{"formula": "low-density a-InGaZnO4 (ρ = 5.24 g/cm³)", "case": "O atom (bonded to 2 In and 1 Ga; 2.87 Å from the defect) at an O vacancy holding two H (charge 0; as two H on metals; the missing O was bonded to 2 In and 2 Zn; nearest metals Zn at 2.1 Å, In at 2.2 Å, Zn at 2.6 Å, In at 3.2 Å and Ga at 3.4 Å)", "xc": "LAK on r2SCAN geometries", "remark": "such values missed their lab check; a learned potential made the glass; includes a lasting rearrangement of the glass", "quadrupole coupling C_Q of ¹⁷O [MHz]": 5.28}